Simulation summary

PBEsol gives Na2InGaS4 (I-42m) (remark: without LO-TO splitting) a highest phonon wavenumber at q = 0 (without LO–TO splitting) of 354 cm⁻¹.

r²SCAN+D3(BJ)-ATM gives LaBi2O4Br (P4/mmm) (-1.6% uniaxial strain along [100]) (remark: without LO-TO splitting) a highest phonon wavenumber at q = 0 (without LO–TO splitting) of 520 cm⁻¹.

r2SCAN gives Hg4Mg3Se2Te5 (R3m) (remark: without LO-TO splitting) a highest phonon wavenumber at q = 0 (without LO–TO splitting) of 292 cm⁻¹.

PBEsol predicts that NiZrO3 (R-3) (+1% biaxial strain in the (10-10) plane) (remark: without LO-TO splitting) has a highest phonon wavenumber at q = 0 (without LO–TO splitting) of 633 cm⁻¹.

HSE06 gives MoP2 (C2/m) (at 6 GPa) (remark: without LO-TO splitting) a highest phonon wavenumber at q = 0 (without LO–TO splitting) of 536 cm⁻¹.

r2SCAN gives CaSn5Te6 (C2/m) (remark: without LO-TO splitting) a highest phonon wavenumber at q = 0 (without LO–TO splitting) of 165 cm⁻¹.

PBEsol predicts that Ti4MoWAl6 (C2/m) (+0.8% uniaxial strain along [010]) (remark: without LO-TO splitting) has a highest phonon wavenumber at q = 0 (without LO–TO splitting) of 365 cm⁻¹.

HSE06 predicts that BaIn2Ga2 (I4/mmm) (remark: without LO-TO splitting) has a highest phonon wavenumber at q = 0 (without LO–TO splitting) of 210 cm⁻¹.